Calculations on La2Pd4ZnSi3 in P-4m2 with r2SCAN yield an electrons per atom (filled shells, La 5d) of 2.2, a band centre from the Fermi level (filled shells, La 5d) of -2.57 eV, an electrons per atom (filled shells, La 4f) of 0.2, a band centre from the Fermi level (filled shells, La 4f) of -2.07 eV, an electrons per atom (filled shells, Pd 4d) of 9.2 and a band centre from the Fermi level (filled shells, Pd 4d) of -3.77 eV.
Calculations on monoclinic Ge4Ni3Pd in Pm with r2SCAN yield an electrons per atom (filled shells, Ge 4p) of 2.8 and a band centre from the Fermi level (filled shells, Ge 4p) of -4.09 eV.